First-principles data

B2GP-PLYP-D3(BJ)//ωB97X-D3(BJ) gives the gas-phase dissociative electron attachment e⁻ + Hf(MeCp)(NMe2) → Hf(NMe2) + MeCp⁻ (remark: not checked against measurements; a ground state's spin is unsure) a 0 K thermochemical threshold energy of 2.56 eV.
r2SCAN on HSE06 geometries predicts that C_{O} in alpha-quartz SiO2 (space group P3_221) (charge 0, spin 1, about C1 symmetry, nucleus: Si with 3 O at 1.61 to 1.62 Å and 1 C at 1.79 Å, 1.79 Å from the atom with the most spin, the lower in isotropic coupling's size of 2 such) (remark: the isotropic part lacks core polarization) has an isotropic HFCC of ²⁹Si of 33.3 MHz and a ²⁹Si anisotropic hyperfine parameter b (with A∥ = a + 2b) of 1.88 MHz.
HSE06-D3(BJ)//r2SCAN+rVV10 gives the reaction O-H* + Si2Cl6 → O-Si(SiCl3)Cl2* + HCl (first ligand exchange; SiCl3 = trichlorosilyl) on hydroxylated α-Al2O3(0001), with 15.3 bridging OH per nm² (1.37 nm² cell) (remark: r2SCAN+rVV10 missed its lab check on barriers; a more strongly bound state lies off this path) an energy barrier measured from the adsorbed state of 0.78 eV and an overall barrier height, largest energy difference between any state and a later, higher one, counting desorption of 0.78 eV.
r2SCAN meta-GGA predicts that an In atom (bonded to 5 O and 1 H; to 5 O without the defect; 2.14 Å from the defect) at interstitial H (charge -1; as H on metal; nearest metals Zn at 1.6 Å, In at 2.1 Å, In at 2.9 Å, In at 3.0 Å and In at 3.1 Å) in amorphous InGaZnO_x (In/Ga/Zn molar ratio 4/2/3) (remark: not checked against measurements; a learned potential made the glass; usually not the lowest form at this charge; without the cell's charged background, about 0.2 eV higher per unit of positive charge; with the core hole its sign may differ) has a ΔEB(In 1s, initial state) with respect to the pristine-film In average of -0.45 eV and a ΔEB(In 1s, initial state) with respect to the same site in the defect-free cell of -0.23 eV.
r2SCAN meta-GGA predicts that F on O's site in amorphous In-Ga-Zn oxide (In:Ga:Zn = 1:1:2) (charge +1, as a fluoride ion, with F bonded to Zn at 2.04 Å, Zn at 2.10 Å, Zn at 2.17 Å, Ga at 2.34 Å) (remark: a learned potential made the glass) has a highest defect-mode frequency in the harmonic, fixed-host approximation of 342 1/cm and a Bader charge on that F atom of -0.80 e.
harmonic transition-state theory on optB88-vdW//rev-vdW-DF2 predicts that the reaction MoCp(CO)2(NO)* → Mo(CO)2(NO)* + (Cp)* on Mo(110) precovered with 1.7 (Cp) per nm² (1.75 nm² cell) (remark: the same calculation in rev-vdW-DF2 missed its lab check on clean surfaces' barriers; the barrier may be too high, as the path starts above the reactants' lowest state; may be too fast, as any rise to the separated fragments isn't counted) has a base-10 logarithm of the reaction probability per incident gas molecule at 300 °C, if not blocked by the layer of 0.0.
HSE06 (partly with r2SCAN force constants) + T-matrix and Boltzmann transport gives Li on Sn's site in rutile SnO2 (space group P42/mnm) (charge -3, no free-carrier scattering, 1e20 defects/cm³, averaged over directions) (remark: the same calculation in r2SCAN missed its lab check on dopants that give free carriers) a lattice thermal conductivity κL at 300 K in the mass-only approximation for defect scattering of 40.4 W/m-K.
r2SCAN meta-GGA gives a Zn atom (bonded to 4 O at 1.93 to 2.05 Å) in amorphous InGaZnO4 (defect-free, quenched sample 8) (remark: such values missed their lab check; a learned potential made the glass) a C_Q (e²qQ/h) of ⁶⁷Zn of -23.1 MHz and a quadrupole asymmetry parameter η of 0.70.
RPBE//rev-vdW-DF2 predicts that the reaction Ti(NH3)(Cp)* → Ti(NH2)(Cp)* + H* on N/Ti-terminated TiN(100) has an activation energy from the adsorbed reactant of 0.45 eV.
r2SCAN meta-GGA predicts that a vacant O site near the interface of orthorhombic-phase Hf0.5Zr0.5O2(100) on amorphous SiO2 (0.3 Å into the orthorhombic Hf0.5Zr0.5O2 from interface 1, total charge +2, reaction: H in the O vacancy + H on a nearby anion → the vacancy + H2) (remark: one path at one site in one model; an end point may not be fully relaxed; more than one step, with one saddle converged; not checked against measurements) has a forward reaction barrier of 0.26 eV.
scalar-relativistic r2SCAN gives an isolated Pd⁰–I⁰ atom pair (lowest-energy state found, μ > 0 for I(δ+) polarity) a dipole moment with the atoms 0.8 Å apart of 1.54 D, a dipole moment with the atoms 0.9 Å apart of -4.48 D, a dipole moment with the atoms 1 Å apart of 1.60 D, a dipole moment with the atoms 1.1 Å apart of 0.88 D, a dipole moment with the atoms 1.2 Å apart of -0.05 D and a dipole moment with the atoms 1.3 Å apart of -0.86 D.
LAK on r2SCAN geometries gives an In atom (bonded to 5 O; 3.59 Å from the defect) at an O vacancy holding two H (charge 0; as two H on metals; the missing O was bonded to 4 In; nearest metals In at 2.0 Å, In at 2.1 Å, In at 2.9 Å, In at 3.2 Å and In at 3.6 Å) in amorphous In2O3 (a-In2O3) (remark: such values missed their lab check, which had only other elements; a learned potential made the glass; the structure isn't a minimum in HSE06) a QCC C_Q for In-115 of 281 MHz.
transition-state theory on rev-vdW-DF2//r2SCAN+rVV10 gives the reaction Si-H* + MoCp2H2 → Si-MoH2(C5H5)* + CpH (MoCp2H2 = bis(cyclopentadienyl)dihydridomolybdenum) on Si(100)-2×1:H, with a single H on every dimer atom (in-plane cell area 1.18 nm², pressure of the gas 10 Pa) (remark: this method missed its lab check on sticking probabilities; a higher saddle may lie on the way; a lower path may exist; an upper limit; with estimated vibrations) a base-10 logarithm of the per-site net rate in s⁻¹ at 150 °C, assuming no competing reactions of -12.1, a base-10 logarithm of the per-site net rate in s⁻¹ at 250 °C, assuming no competing reactions of -9.8, a base-10 logarithm of the per-site net rate in s⁻¹ at 350 °C, assuming no competing reactions of -8.3 and a base-10 logarithm of the per-site net rate in s⁻¹ at 450 °C, assuming no competing reactions of -7.1.
scalar-relativistic r2SCAN gives an isolated pair of neutral Mn and Sr atoms (lowest electronic state found, head-on collision, by centre-of-mass energy) (remark: not checked against measurements) a r_min(E = 1000 eV) of 0.578 Å and a r_min(E = 3000 eV) of 0.3994 Å.
r2SCAN+rVV10//rev-vdW-DF2 predicts that the surface reaction SiCl3OC(CH3)(CHC(CH3)(O))(ads) → SiCl2OC(CH3)(CHC(CH3)(O))(ads) + Cl(ads) on PtSi(011) with Si termination (b < a < c setting) (remark: not checked against measurements; a lower, chelated state may have been missed) has a ΔE_rxn (species adsorbed separately) of -1.47 eV.
r2SCAN meta-GGA gives tetragonal P42/nmc Hf0.5Zr0.5O2 with Mg substituting 3.12% of the cation sites and charge-compensating vacancies on 1.56% of the O sites (in-plane cell vectors of the polar phase's (001) plane scaled by -3% biaxial strain, own orientation of lowest energy, one special quasi-random Zr16Hf15MgO63 cell) (remark: the same calculation in r2SCAN+rVV10 missed its lab check) an energy relative to the polar orthorhombic Pca2_1 film of 8.6 meV per formula unit.
rev-vdW-DF2 predicts that a bilayer of α-In2Se3-type In2S3 (fourfold side down) on α-In2Se3-type In2S3 (fourfold side up) sliding from AcBbA BcCaB to AcBbA CaAbC stacking (stacking listed bottom to top, anions in uppercase) (remark: the same calculation in r2SCAN+rVV10 missed its lab check; a layer's own planes slip at some shifts, so it may keep its form only by symmetry; sensitive to the choice of valence shells) has a shear domain wall thickness in the FK model of 3.59 nm.
PBEsol + harmonic transition-state theory on rescaled r2SCAN geometries and vibrations gives O migration by the interstitial mechanism in CuAl2 (space group I4/mcm) (in the fastest direction, along [001], under 1 bar each of H2O and H2, as if the solution stayed dilute and no compound formed) (remark: not checked against measurements; beyond the dilute limit, so only a formal value) a base-10 logarithm of the permeability in atoms per meter per second at 100 °C of 21.9, a base-10 logarithm of the permeability in atoms per meter per second at 400 °C of 21.2 and a base-10 logarithm of the permeability in atoms per meter per second at 800 °C of 21.0.
HSE06 hybrid DFT gives D011 Al3Ni (structure optimized with r2SCAN, axes chosen so that b > a > c) a resistivity–mean free path product for transport along a, constant-λ approximation of 18.3 ×10⁻¹⁶ Ω m², a product of bulk resistivity and electron mean free path for current along b, with constant mean free path of 12.4 ×10⁻¹⁶ Ω m², a (ρ₀λ)_c, constant mean free path of 15.8 ×10⁻¹⁶ Ω m² and a resistivity scaling figure of merit ρλ (constant-λ approximation, from orientation-averaged σ) of 15.1 ×10⁻¹⁶ Ω m².
rev-vdW-DF2 predicts that CH2CO(ads) on W(110) (remark: this method missed its lab check on binding energies) has a harmonic free energy of adsorption at 10 Pa and 200 °C of -1.62 eV, a harmonic free energy of adsorption at 10 Pa and 300 °C of -1.34 eV and a harmonic free energy of adsorption at 10 Pa and 400 °C of -1.06 eV.
r2SCAN+rVV10 predicts that one Re atom on free-standing graphene with a 21.8° tilt boundary of pentagons and heptagons (remark: not checked against measurements; assumes that the spin changes freely) has a penetration barrier through the sheet from the landing site of 2.99 eV.
HSE06 hybrid DFT predicts that Ru_{Y} in YAl3N4 (space group Cm) (ordered alloy, chemical potentials referenced to the elemental phases) (remark: a hybrid suits this metal reservoir poorly; not checked against measurements) has a formation energy E_f of the defect with charge -1 for a Fermi level at the top of the valence band of 7.31 eV and a formation energy E_f of the defect with charge -2 for a Fermi level at the top of the valence band of 10.84 eV.
one-shot HSE06 on r2SCAN+rVV10 orbitals and geometries predicts that a free-standing (10-10) film of 6 cation layers cut from wurtzite (P63mc) ZnO (2×1 cell, with 2 × (O replaced by 2 F) on each face per 34 Å² cell) (remark: this method missed its lab check; the k-mesh can miss a band edge) has a bulk-referenced ionization potential (average of the two surfaces) of 9.02 eV.
B2GP-PLYP-D3(BJ)//ωB97X-D3(BJ) predicts that the gas-phase dissociative electron attachment e⁻ + GaH3(NH3) → GaH2(NH3) + H⁻ (remark: not checked against measurements) has a 0 K thermochemical threshold energy of 2.98 eV.